Computed values

Cs₂AuF (space group R3̄m, no. 166)
functional: HSE06
calculated Eg^dir: 3.339 eV
hole effective mass (harmonic mean over directions): 2.189 m_0
G_Hill: 5.31 GPa
VRH Young's modulus: 14.01 GPa
second-order elastic constant C11: 16.95 GPa
second-order elastic constant C12: 10.15 GPa

Sn₂GeSi (space group C2, no. 5), uniaxial strain ε = +2.4% along [100]
functional: GFN1-xTB (tight binding)
strain energy: 3.568 meV per atom
stress along the uniaxial loading direction (positive for tension): 1.673 GPa

CdAgCu (space group I4mm)
functional: r2SCAN
resistivity–mean free path product in the basal plane: 7.885 10⁻¹⁶ Ω m²
out-of-plane (c-axis) ρλ product: 9.096 10⁻¹⁶ Ω m²

MgZn3O4 (space group Pmmm)
functional: MACE-MPA-0 (machine-learned potential)
atomic volume: 10.1 Å³/atom

Hf₂MnAu (space group P4/mmm, no. 123), at the lattice parameters of Hf₂MoAu
functional: PBEsol
N(E) within ~0.2 eV of EF: 0.644 states/eV per atom
mean Fermi speed: 3.971 10⁵ m/s

Mg3MnFe2Pt6 (space group Cmmm)
functional: MACE-MPA-0 (machine-learned potential)
remark: not the ground state
speed of sound (shear waves, polycrystal): 2.330 km s⁻¹
Debye temperature ΘD from the average sound velocity: 313.3 K

NaLi₂YSb₂ (space group P3̄m1, no. 164)
functional: PBEsol
remark: without LO-TO splitting
highest Γ-point phonon frequency: 375 cm⁻¹

WTi₅N₃ (space group P3m1, no. 156)
functional: HSE06
atomic volume: 12.2 Å³/atom

GaSbNP (space group P3m1, no. 156)
functional: AM05
N(E) within ~0.2 eV of EF: 0.350 states/eV per atom

TiReSn2S8 (space group C2/m), on the lattice of ZrReSn2S8
functional: PBEsol
softest optical mode frequency at q = 0 (negative if unstable): -60.71 cm⁻¹

MgHgZnTe₃ (space group P2, no. 3)
functional: r2SCAN
atomic volume: 29.2 Å³/atom

Hg₄BeSe₂Te₃ (space group Imm2, no. 44)
functional: PBEsol
formation energy per atom: -0.19 eV/atom

SrRuRhP₂ (space group I4̄m2, no. 119)
functional: HSE06
atomic volume: 18.3 Å³/atom

La6LuScO2 (space group Fm-3m)
functional: r2SCAN
formation energy per atom: -1.24 eV/atom

Ta3Nb5Pt2 (space group Amm2)
functional: PBEsol
N(E) within ~0.4 eV of EF: 1.011 states/eV per atom
maximum zone-centre phonon frequency ω_max of the modelled cell: 224.9 cm⁻¹
mixing energy relative to Nb₄Pt and Ta₄Pt in the Fmmm structure: 1.333 meV per atom

YInI₄ (space group C2/m, no. 12)
functional: rVV10
remark: without LO-TO splitting
highest Γ-point phonon frequency: 169 cm⁻¹